Simulation summary

Q: What does r2SCAN give for the Ir-C pair (Ir on Cu's site and interstitial C) in Cu (Fm-3m) (108-site supercell, 3.16 Å apart, sharing 3 host neighbours, C beside 6 Cu)?
A: The shortest C-Cu distance is 1.91 Å.